First-principles data

| Compound | Symmetry | Case | Functional | Remark | Result |
|---|---|---|---|---|---|
| MgP₄O₈ | P1̄, No. 2 | - | r2SCAN+D3(BJ)-ATM | - | calculated band gap 0.99 eV |
| AlRhF₆ | R3̄, No. 148 | - | HLE17 | doubtful | hole mass (harmonic mean over directions) 6.449 m_e |
| Pb2Zn5S5Te2 | R3m | on the lattice of Cd2Zn5S5Te2 | PET-OMat-S (machine-learned potential) | - | lowest optical phonon at the zone centre (negative if imaginary) -38.86 cm⁻¹ |
| Ca₃CdO₄ | Pm3̄m, No. 221 | - | r2SCAN | - | density 4.542 g/cm³; mean distance to the nearest neighbour 2.384 Å; lattice constant a 4.769 Å; mean distance from Ca to its 6 nearest neighbours 2.384 Å; mean distance from Cd to its 6 nearest neighbours 2.384 Å |